Na2ThMoO6 (sodium thorium molybdenum oxide) (Cmc21, #36) was studied in r²SCAN, where its net spin moment equals 0.00 Bohr magnetons per atom.
Within r²SCAN, Sr12Ag4Te15 (strontium silver telluride) (C2/m, #12) is found to have a net spin moment of 0.00 Bohr magnetons per atom.